Computed values

Q: What does HISS + one-dimensional multiphonon theory with HSE06 coupling give for a molybdenum dopant on a zirconium site in monoclinic ZrO2 (overall spin moment 2 μB when the defect charge is 0, 3 μB when it is -1) (remark: from an extrapolated curve; such values missed their lab check badly, and real capture can be far faster)?
A: The direct multiphonon electron capture cross-section at 300 K, charge state 0 is 6.2e-16 cm².

Task: estimate the HISS + one-dimensional multiphonon theory with HSE06 coupling result for a boron dopant on a silicon site in α-quartz SiO2 (spin magnetic moments of 2 and 1 μB in charge states +1 and 0, respectively, metastable in charge state +1) (remark: the same atoms are lower as another defect; the carrier changes its orbital on the way; a real capture probably passes through an excited state; from an extrapolated curve; near or past the s-wave limit, so it only shows fast capture; such values missed their lab check badly, and real capture can be far faster).
Answer: σ_p (direct multiphonon, 300 K, q = 0) 3.4e-18 cm²

Q: What does HISS + one-dimensional multiphonon theory with HSE06 coupling give for a lithium dopant on a zinc site in ZnGaInO4 in P2/m, monoclinic (no cation disorder, net spin moment per supercell 2 μB in charge state +1 and 1 μB in charge state 0) (remark: from an extrapolated curve; such values missed their lab check badly, and real capture can be far faster)?
A: The σ_p (direct multiphonon, 300 K, q = 0) is 2.3e-15 cm².

Q: What does DD-r2SCAN + one-dimensional multiphonon theory with HSE06 coupling give for an yttrium dopant on a silicon site in zinc-blende SiGe (chemically ordered alloy, total spin moment of 0 μ_B in the +1 charge state and 1 μ_B in the 0 charge state) (remark: a lower electronic state was found; one vibration describes it poorly; the carrier changes its orbital on the way; such values missed their lab check badly, and real capture can be far faster)?
A: The σ_p (direct multiphonon, 300 K, q = 0) is 8.1e-16 cm².

Q: What does HISS + one-dimensional multiphonon theory with HSE06 coupling give for Sn on Si's site next to interstitial Si in diamond cubic Si in Fd-3m (net spin 1 μB at charge +1 and 0 μB at charge 0, in a metastable form at charge +1) (remark: one charge is never the lowest (negative U); it has rearranged away from the named sites; the pair isn't bound at some charges; one vibration describes it poorly; from an extrapolated curve; such values missed their lab check badly, and real capture can be far faster)?
A: The σ_p (direct multiphonon, 300 K, q = 0) is 1.1e-18 cm².

Task: estimate the r2SCAN + one-dimensional multiphonon theory with HSE06 coupling result for B on Ga's site next to a vacancy of Ga in wurtzite GaN in P63mc (net spin 3 μB at charge 0 and 2 μB at charge -1, in a metastable form at charge -1) (remark: the spin is unsure; other routes probably dominate; such values missed their lab check badly, and real capture can be far faster).
Answer: σ_p (direct multiphonon, 300 K, q = -1) 2.3e-16 cm²

Q: What does r2SCAN + one-dimensional multiphonon theory with HSE06 coupling give for Rh on Si's site in β-Si3N4 in P63/m (net spin 0 μB at charge +1 and 1 μB at charge 0) (remark: depends on where the coupling is taken; such values missed their lab check badly, and real capture can be far faster)?
A: The σ_p (direct multiphonon, 300 K, q = 0) is 1.7e-15 cm².

Task: estimate the DD-r2SCAN + one-dimensional multiphonon theory with HSE06 coupling result for a nitrogen interstitial in m-HfO2 (overall spin moment 1 μB when the defect charge is 0, 0 μB when it is -1) (remark: such values missed their lab check badly, and real capture can be far faster).
Answer: direct multiphonon electron capture cross-section at 300 K, charge state 0 3.8e-21 cm²

Q: What does r2SCAN + one-dimensional multiphonon theory with HSE06 coupling give for a manganese dopant on a hafnium site in ZrHfO4 in Pc, monoclinic (overall spin moment 4 μB when the defect charge is -1, 5 μB when it is -2) (remark: the host also self-traps holes; from an extrapolated curve; other routes probably dominate; depends on where the coupling is taken; such values missed their lab check badly, and real capture can be far faster)?
A: The σ_p (direct multiphonon, 300 K, q = -2) is 2e-17 cm².

Q: What does r2SCAN + one-dimensional multiphonon theory with HSE06 coupling give for a phosphorus dopant on an oxygen site in MgO (overall spin moment 1 μB when the defect charge is +2, 2 μB when it is +1) (remark: one charge is never the lowest (negative U); a lower electronic state was found; one vibration describes it poorly; such values missed their lab check badly, and real capture can be far faster)?
A: The σ_p (direct multiphonon, 300 K, q = +1) is 4.5e-18 cm².

Q: What does HSE06 + one-dimensional multiphonon theory give for interstitial H in wurtzite AlN in P63mc (net spin 1 μB at charge 0 and 0 μB at charge -1) (remark: one charge is never the lowest (negative U); other routes probably dominate; such values missed their lab check badly, and real capture can be far faster)?
A: The σ_p (direct multiphonon, 300 K, q = -1) is 3.4e-19 cm², the σ_p (direct multiphonon, 150 K, q = -1) is 4.8e-19 cm², the σ_p (direct multiphonon, 450 K, q = -1) is 4.2e-19 cm², the C_p (300 K, direct multiphonon capture, defect charge q = -1 before capture) is 3.1e-12 cm³/s and the thermal activation energy of σ_p near 300 K, hole capture by the defect in charge state -1 is 0.00 eV.

Q: What does r2SCAN + one-dimensional multiphonon theory with HSE06 coupling give for Be on C's site in C in Fd-3m (net spin 1 μB at charge -1 and 0 μB at charge -2) (remark: the carrier changes its orbital on the way; from an extrapolated curve; other routes probably dominate; such values missed their lab check badly, and real capture can be far faster)?
A: The σ_p (direct multiphonon, 300 K, q = -2) is 3e-19 cm².

Q: What does HSE06 + one-dimensional multiphonon theory give for a nitrogen dopant on an oxygen site in ZnO (overall spin moment 2 μB when the defect charge is +3, 1 μB when it is +2) (remark: one charge is never the lowest (negative U); the repulsion is overstated; such values missed their lab check badly, and real capture can be far faster)?
A: The σ_p (direct multiphonon, 300 K, q = +2) is 2.3e-21 cm², the σ_p (direct multiphonon, 150 K, q = +2) is 3.2e-23 cm², the σ_p (direct multiphonon, 450 K, q = +2) is 1.7e-20 cm², the C_p (300 K, direct multiphonon capture, defect charge q = +2 before capture) is 2.1e-14 cm³/s and the thermal activation energy of σ_p near 300 K, hole capture by the defect in charge state +2 is 0.14 eV.

Task: estimate the DD-r2SCAN + one-dimensional multiphonon theory with HSE06 coupling result for a boron dopant on a silicon site neighboring a silicon vacancy defect in 4H-SiC in P63mc, hexagonal (hexagonal–hexagonal Si site pair, spin magnetic moment per defect of 1 μB at charge 0 and 0 μB at charge -1) (remark: the same atoms are lower as another defect; may be a broken-symmetry spin state; the spin is unsure; other routes probably dominate; near or past the s-wave limit, so it only shows fast capture; such values missed their lab check badly, and real capture can be far faster).
Answer: σ_p (direct multiphonon, 300 K, q = -1) 3e-15 cm²

Task: estimate the r2SCAN + one-dimensional multiphonon theory with HSE06 coupling result for arsenic on the indium site in CuAu-type GaInAs2 (overall spin moment 0 μB when the defect charge is +2, 1 μB when it is +1) (remark: depends on where the coupling is taken; such values missed their lab check badly, and real capture can be far faster).
Answer: σ_p (direct multiphonon, 300 K, q = +1) 2.3e-17 cm²

Task: estimate the DD-r2SCAN + one-dimensional multiphonon theory with HSE06 coupling result for interstitial N in beta-Ga2O3 in C2/m (net spin 1 μB at charge +4 and 0 μB at charge +3) (remark: the same atoms are lower as another defect; other routes probably dominate; such values missed their lab check badly, and real capture can be far faster).
Answer: direct multiphonon electron capture cross-section at 300 K, charge state +4 9e-21 cm²

Q: What does HSE06 + one-dimensional multiphonon theory give for O on P's site in zinc-blende GaP in F-43m (net spin 1 μB at charge 0 and 0 μB at charge -1) (remark: one vibration describes it poorly; from an extrapolated curve; other routes probably dominate; such values missed their lab check badly, and real capture can be far faster)?
A: The σ_p (direct multiphonon, 300 K, q = -1) is 5.8e-16 cm², the σ_p (direct multiphonon, 150 K, q = -1) is 1.4e-16 cm², the σ_p (direct multiphonon, 450 K, q = -1) is 1.2e-15 cm², the C_p (300 K, direct multiphonon capture, defect charge q = -1 before capture) is 8.3e-09 cm³/s and the thermal activation energy of σ_p near 300 K, hole capture by the defect in charge state -1 is 0.05 eV.

Task: estimate the HISS + one-dimensional multiphonon theory with HSE06 coupling result for an iridium interstitial in α-Al2O3 (overall spin moment 0 μB when the defect charge is +1, 1 μB when it is 0) (remark: one charge is never the lowest (negative U); depends on where the coupling is taken; such values missed their lab check badly, and real capture can be far faster).
Answer: direct multiphonon electron capture cross-section at 300 K, charge state +1 1e-14 cm²